Simulation summary

HSE06 on r²SCAN geometries predicts that an O atom (bonded to 2 Ga and 1 Zn; 3.98 Å from the defect) at an O vacancy (charge 0; the missing O was bonded to 1 In and 2 Ga; nearest metals Ga at 1.3 Å, In at 1.9 Å, Ga at 2.0 Å, Zn at 3.3 Å and Ga at 3.4 Å) in amorphous mixed oxide of indium, gallium and zinc in the atomic proportions 1:4:1 (remark: such values missed their lab check; a learned potential made the glass) has a nuclear quadrupole coupling constant C_Q of ¹⁷O of 5.73 MHz.

r²SCAN on HSE06 geometries gives the Re_Ti defect in rutile titanium dioxide (charge 0, spin 3/2, about D2h symmetry, nucleus: O with 3 Ti at 1.94 to 1.99 Å, 5.45 Å from the atom with the most spin, mean of 4 alike) (remark: in a test radical the isotropic part was over 25% off the all-electron value) a Fermi contact hyperfine coupling a_iso of ¹⁷O of -0.50 MHz and a ¹⁷O anisotropic hfi parameter (A∥ − a)/2 of -0.04 MHz.

DD-PBE0 predicts that F on O's site in amorphous In-Zn oxide (In:Zn = 1:1) (remark: a learned potential made the glass; not checked against measurements; a lower hop is often missed; one hop doesn't show how mobile it is; the sites that gave a value needn't be typical) has a σ over sites of the minimum single-hop migration barrier, F at q = +1 of 0.67 eV.

r²SCAN+rVV10//rev-vdW-DF2 gives AlH3(N(CH3)3) adsorbed on Al-terminated Al3Ti(110) precovered with 15.0 F per nm² (1.4 nm² cell) (remark: the same calculation in rev-vdW-DF2 missed its lab check on clean surfaces; the surface itself rearranges; the layer rearranges into a lower form than its reference; an adsorbed state may be short-lived; it may split as it lands; may include a further rebuilding of the surface) a ΔE_ads (negative for stable adsorption) of -0.76 eV.

PBEsol gives tetragonal (P42/nmc) Hf0.5Zr0.5O2:La with La at a cation-site fraction of 12.5% and compensating V_O at an O-site fraction of 3.12% (clamped to the polar phase's (001) plane at 0% biaxial strain, in its own lowest orientation, one quasi-random Hf14Zr14La4O62 cell) (remark: the same calculation in r2SCAN+rVV10 missed its lab check; the tetragonal cell is distorted, and is tetragonal only on average) a total energy relative to the ferroelectric orthorhombic (Pca2_1) film of -16.0 meV per formula unit.

B3LYP-D4/C-PCM predicts that the aqueous cleavage of the Si-Si bond of SiH2-Si on an edge of a ten-atom cage cut from silicon and capped with H, as on a (100) face (a cluster model of silicon) by OH⁻ with N(CH3)4⁺ (3 further explicit waters, etchant at 1 mol/L, its parts already together, associative path) (remark: this method missed its lab check) has a free energy difference at 25 °C between the two points that fix the ωB97M-V barrier (upper minus lower) of 59.2 kJ/mol.

HSE06 on r²SCAN+rVV10 geometries gives Pca2₁ ZrO2 with Sr on 3.12% and Mo on 3.12% of the cation sites (stress-free, one quasi-random Zr30SrMoO64 cell, lowest unconstrained path found for polarization reversal in 32 formula units) a calculated electronic band gap (at the transition state) of 3.61 eV.

r²SCAN+rVV10 on rescaled rev-vdW-DF2 geometries gives the sulfur atom adsorbed on the Si/Ti termination of Ti5Si3(0001) (2.1 S atoms/nm², most stable site) (remark: the same calculation in rev-vdW-DF2 missed its lab check on pure metals; the slab may have a lower magnetic state) a reaction energy for H2S(g) → S(ads) + H2(g) (negative if exothermic) of -3.27 eV.

DD-PBE0 on r²SCAN geometries gives Pt interstitial in a-InGaZnO4 (mean over cells' lowest sites) (remark: not checked against measurements; a learned potential made the glass) a (4+/2+) level relative to the valence band maximum of 1.30 eV.

HSE06 + one-dimensional multiphonon theory predicts that the O_i defect in A-lanthanum oxide (net spin 0 μB at charge 0 and 1 μB at charge -1, in a metastable form at charge -1) (remark: one charge is never the lowest (negative U); from an extrapolated curve; such values missed their lab check badly, and real capture can be far faster) has a direct multiphonon electron capture cross-section at 300 K, charge state 0 of 5.3e-16 cm², a direct multiphonon electron capture cross-section at 150 K, charge state 0 of 8.1e-17 cm², a direct multiphonon electron capture cross-section at 450 K, charge state 0 of 1.2e-15 cm², an electron trapping coefficient at 300 K via direct multiphonon emission, trap charge state 0 prior to capture of 6e-09 cm³/s and an apparent activation energy for thermally activated electron capture, from σ_n(T) near 300 K, capture at charge 0 of 0.06 eV.

HSE06 gives the N_O-Ga_Al complex in alpha-alumina (charge +2, spin 1/2, about C1 symmetry, nucleus: O with 4 Al at 1.84 to 2.01 Å, 2.41 Å from the atom with the most spin) a PAW-sphere p spin population of the atom of 0.066 electrons.

HSE06 predicts that the Ti_Ga-Ca_Ga complex in monoclinic gallium oxide (charge +1, spin 1/2, on the Ga site with 6 O at a mean 2.00 Å and the Ga site with 6 O at a mean 2.00 Å, about C1 symmetry, nucleus: Ca with 6 O at 2.14 to 2.30 Å, part of the defect, 2.3 Å from the atom with the most spin) has a spin-up minus spin-down electron count in the atom's Voronoi cell of -0.001 electrons, a PAW-sphere s spin population of the atom of -0.001 electrons and a N_d↑ − N_d↓ in the atom's PAW sphere of -0.001 electrons.

r²SCAN molecular dynamics gives the gallium recoil atom in GaP (gallium phosphide) [F-43m, no. 216] (bonded to 4 P, 144-atom cell at 0 K, kicked about 3° off [100], 53° from pointing at a bonded neighbour, on a line that passes 1.8 Å from the P atom 4.2 Å ahead, one trajectory after a recoil of 18.8 eV) a potential energy increase ΔU with respect to the ideal lattice after 6.01 fs of 0.94 eV, a potential energy increase ΔU with respect to the ideal lattice after 7.61 fs of 1.43 eV, a potential energy increase ΔU with respect to the ideal lattice after 12.57 fs of 2.97 eV, a potential energy increase ΔU with respect to the ideal lattice after 17.82 fs of 4.00 eV, a potential energy increase ΔU with respect to the ideal lattice after 27.12 fs of 4.89 eV and a potential energy increase ΔU with respect to the ideal lattice after 38.94 fs of 6.17 eV.

DD-RSH-CAM predicts that Pt on Nb's site in B-Nb2O5 [C2/c] (remark: spin-orbit coupling matters here, and is left out; less sure for a partly filled d or f shell) has a (2+/0) level relative to the valence band maximum of 1.64 eV, a (2+/0) level's depth below the conduction band minimum of 3.18 eV, a (0/1-) level relative to the valence band maximum of 2.24 eV and a (0/1-) level's depth below the conduction band minimum of 2.57 eV.

r2SCAN predicts that an In atom (bonded to 5 O; 3.71 Å from the defect) at an O vacancy (charge +2; the missing O was bonded to 1 In and 2 Ga; nearest metals Ga at 1.8 Å, In at 1.9 Å, Ga at 2.9 Å, Ga at 3.2 Å and In at 3.7 Å) in amorphous indium gallium oxide with an atomic In:Ga ratio of 1:1 (remark: such values missed their lab check, which had only other elements; a learned potential made the glass) has a C_Q(¹¹⁵In) of 161 MHz and an EFG tensor asymmetry of 0.44.

r2SCAN gives In in fcc Rh at the Σ = 11 symmetric tilt boundary, GB plane (113), rotation axis [1-10] (one solute atom per 0.84 nm²) (remark: this method missed its lab check) an E_seg at the most favorable segregation site, relative to a substitutional site in bulk Rh (negative if bound) of -0.35 eV.